DFT results

When calcium pyrotantalate (space group C2/m) is calculated with r²SCAN, the mean Ca on-site force constant is 146 N/m, the mean Ta on-site force constant is 723 N/m and the mean O on-site force constant is 240 N/m. We ran r2SCAN+U on A-site-ordered perovskite YMn3Al4O12 and found that its mean Y on-site force constant is 167 N/m, its mean Mn on-site force constant is 327 N/m, its mean Al on-site force constant is 321 N/m and its mean O on-site force constant is 257 N/m. We ran r2SCAN+U on BaFe2(P2O7)2 (space group C2/c) and found that its mean Ba on-site force constant is 76 N/m, its mean Fe on-site force constant is 254 N/m, its mean P on-site force constant is 1011 N/m and its mean O on-site force constant is 362 N/m. We ran r²SCAN on SmEr3S6 (space group P21/m) and found that its mean Sm on-site force constant is 115 N/m, its mean Er on-site force constant is 142 N/m and its mean S on-site force constant is 114 N/m.